hybrid DFT (HSE06) run on La2WN4 in Fddd, #70, (001) surface, film thickness 6.6 Å finished: theoretical Eg = 2.2 eV
MS1 run on TiCr5Si2 in P-4m2, #115 (remark: doubtful: it includes the strain energy of another functional's geometry) finished: ΔH_mix relative to Ti3Si (Pm-3n) and Cr3Si (Pm-3n) = 7.707 meV/atom